First-principles data

crystal	symmetry	theory	remark	result
TiBiAlRuO6	#146	GGA-PBE	-	ρ 6.984 g/cc; nearest-neighbor distance averaged over all atoms 1.964 Å; unit cell dimension a 5.140 Å; length of lattice vector c 14.99 Å; average bond length from Ru to its 6 closest atoms 2.167 Å; average bond length from Al to its 6 closest atoms 1.934 Å
KNa3In2Al2	P-4m2	GGA-PBEsol	-	ρ 3.385 g/cc; nearest-neighbor distance averaged over all atoms 3.128 Å; unit cell dimension a 5.135 Å; length of lattice vector c 7.287 Å; average bond length from Na to its 8 closest atoms 3.136 Å; average bond length from K to its 8 closest atoms 3.186 Å
BaSrTiSnO6	#216	LDA	-	ρ 6.388 g/cc; nearest-neighbor distance averaged over all atoms 2.128 Å; unit cell dimension a 7.973 Å; average bond length from Ba to its 12 closest atoms 2.819 Å; average bond length from Sr to its 12 closest atoms 2.819 Å
ordered YSc0.5Al0.5N2	#8	GGA-PBE	-	ρ 4.167 g/cc; nearest-neighbor distance averaged over all atoms 2.051 Å; unit cell dimension a 11.77 Å; b-axis length 3.634 Å; length of lattice vector c 6.969 Å; β (conventional cell) 125.1 °
Ti2Ni2PtSi	#11	GGA-PBE	-	ρ 8.588 g/cc; nearest-neighbor distance averaged over all atoms 2.439 Å; unit cell dimension a 6.307 Å; b-axis length 3.537 Å; length of lattice vector c 7.601 Å; β (conventional cell) 95.76 °
In4PN3	#215	GGA-PBE	-	ρ 6.007 g/cc; nearest-neighbor distance averaged over all atoms 2.263 Å; unit cell dimension a 5.279 Å; average bond length from P to its 4 closest atoms 2.458 Å; average bond length from N to its 4 closest atoms 2.235 Å
Sn3Hf3S6TeSe5	#157	PBE+D3(BJ)	-	ρ 6.129 g/cc; nearest-neighbor distance averaged over all atoms 2.616 Å; unit cell dimension a 6.446 Å; length of lattice vector c 12.09 Å; average bond length from Se to its 3 closest atoms 2.688 Å; average bond length from Te to its 3 closest atoms 2.888 Å
Ga2Al2As3P	Fmm2	GGA-PBE	-	ρ 4.075 g/cc; nearest-neighbor distance averaged over all atoms 2.428 Å; unit cell dimension a 8.033 Å; b-axis length 8.034 Å; length of lattice vector c 11.35 Å; average bond length from As to its 4 closest atoms 2.478 Å
ordered HfSnSe1.5S2.5	#8	PBE+D3(BJ)	-	ρ 5.851 g/cc; nearest-neighbor distance averaged over all atoms 2.581 Å; unit cell dimension a 13.01 Å; b-axis length 7.353 Å; length of lattice vector c 5.888 Å; β (conventional cell) 92.59 °
La4AsN3	Pm-3m	GGA-PBE	-	ρ 6.406 g/cc; nearest-neighbor distance averaged over all atoms 2.793 Å; unit cell dimension a 5.586 Å; average bond length from N to its 6 closest atoms 2.793 Å; average bond length from As to its 6 closest atoms 2.793 Å
YSc2Sb3	#71	GGA-PBE	-	ρ 5.574 g/cc; nearest-neighbor distance averaged over all atoms 2.960 Å; unit cell dimension a 4.239 Å; b-axis length 6.021 Å; length of lattice vector c 12.70 Å; average bond length from Y to its 6 closest atoms 3.052 Å
Mg3NiO4	#221	GGA-PBEsol	not the ground state	ρ 4.475 g/cc; nearest-neighbor distance averaged over all atoms 2.086 Å; unit cell dimension a 4.171 Å; average bond length from Mg to its 6 closest atoms 2.086 Å; average bond length from Ni to its 6 closest atoms 2.086 Å
Na2LiN3C3O3	#8	GGA-PBE	-	ρ 1.778 g/cc; nearest-neighbor distance averaged over all atoms 1.490 Å; unit cell dimension a 6.193 Å; b-axis length 10.76 Å; length of lattice vector c 5.420 Å; β (conventional cell) 112.2 °
ordered In0.75Ga0.25Sb	#215	r²SCAN	-	ρ 5.569 g/cc; nearest-neighbor distance averaged over all atoms 2.745 Å; unit cell dimension a 6.453 Å; average bond length from In to its 4 closest atoms 2.829 Å; average bond length from Ga to its 4 closest atoms 2.694 Å
VCr5Si2	#115	r²SCAN	-	ρ 6.672 g/cc; nearest-neighbor distance averaged over all atoms 2.305 Å; unit cell dimension a 4.503 Å; length of lattice vector c 4.506 Å; average bond length from V to its 14 closest atoms 2.620 Å; average bond length from Cr to its 14 closest atoms 2.616 Å
GaAlAsP	I212121	GGA-PBEsol	-	ρ 3.912 g/cc; nearest-neighbor distance averaged over all atoms 2.388 Å; unit cell dimension a 5.564 Å; b-axis length 5.564 Å; length of lattice vector c 11.11 Å; average bond length from P to its 4 closest atoms 2.369 Å